formula, case, method, remark, result
alpha-cristobalite SiO2 (101) surface carrying 4.9 × 10¹⁴ single silanols/cm², "band of the O-H stretch of weakly hydrogen-bonded OH bonded to Si (the lower in wavenumber of 2 such; one mode per cell) at the reacting site before the step O-HfI3* + H2S → O-HfI2(SH)* + HI (earlier: HfI4 binds at O-H and loses I as HI), lateral cell size 1.6 nm²", r²SCAN+rVV10, not checked against measurements, "infrared intensity (per cell, field normal to the surface) 120 km/mol"
"AlN(10-10), with one NH2 on each top Al and one H on each top N", "band of the scissor of NH2 bonded to Al (mixed with the scissor of NH2 bonded to Hf; 4 modes per cell) at the reacting site before the step N-H* + N-Hf(NH2)3* → (N)2Hf(NH2)2* + NH3 (earlier: HfCl4 binds at N-H and loses Cl as HCl, then NH3 replaces the grafted group's Cl with NH2, releasing HCl (three times)), 0.9 nm² cell", GGA-PBEsol, "not checked against measurements; another conformer than in r2SCAN+rVV10; rough, from few k-points", "infrared intensity (per cell, summed over both in-plane directions) 73 km/mol"